* vacant O site in amorphous InGaZnO4 (3 K/ps quench), O-In3Ga1 sites, averaged: DFT (r2SCAN) (remark: a learned potential made the glass; not checked against measurements) relative energy with respect to the average oxygen site, charge +2 0.01 eV
* interstitial hydrogen in amorphous indium gallium zinc oxide (In:Ga:Zn = 1:4:1), O site avg., first neighbours = 1 In + 1 Ga + 2 Zn: DFT (r2SCAN) (remark: a learned potential made the glass; not checked against measurements) relative energy with respect to the average oxygen site, charge +1 0.01 eV